| formula | space group | functional | result |
|---|---|---|---|
| Y2MgPt4Si3 | P-4m2 | r²SCAN | colour CIELAB (L*) 73; colour CIELAB (a*) 2; colour CIELAB (b*) 6; colour CIELAB (C*) 6 |
| CaCo5Zn7 | Imm2 | r²SCAN + SOC | magnetic anisotropy constant 1.20 MJ/m³; magnetic anisotropy energy 0.27 meV per magnetic atom; magnetic anisotropy field 6.6 T; magnetic hardness parameter 2.70; bound on the energy product 41 kJ/m³; spin magnetisation 0.46 T |